Crystal	Space group	System	Theory	Undoped Seebeck coefficient at 600 K [μV K⁻¹]
BiCuTe₂	P3m1	temperature: 600, bands: hse06	Boltzmann transport at a constant relaxation time (r2SCAN's bands fitted to HSE06's, with spin-orbit coupling)	37
Sb₂TeSe₂	R3m	temperature: 600, bands: hse06	Boltzmann transport at a constant relaxation time (r2SCAN's bands fitted to HSE06's, with spin-orbit coupling)	23